DFT results

Task: estimate the optB88-vdW on rev-vdW-DF2 geometries result for an ordered monolayer of the carboxylic acid C19H38O2 (R-COOH → RCOO* + ½ H2, R = octadecyl) on Co(0001) (clean surface) (areal density 3.81 nm⁻², 1-molecule supercell) (remark: this kind of calculation missed its lab check; such changes were mostly too negative; noisy by about 0.05 eV).
Answer: overlayer-induced change in work function ΔW -1.36 eV

Q: What does rev-vdW-DF2 give for an ordered monolayer of the phosphonic acid C18H39O3P (R-PO(OH)2 → RPO3H* + H*, R = octadecyl, H* on a surface anion) on bare (10$\bar{1}$0) surface of GaN (areal density 3.04 nm⁻², 1-molecule supercell) (remark: this kind of calculation missed its lab check; such changes were mostly too negative; protons moved, so the layer isn't quite the equation's product)?
A: The work function change upon coating (vacuum level shift, no band bending) is 0.47 eV.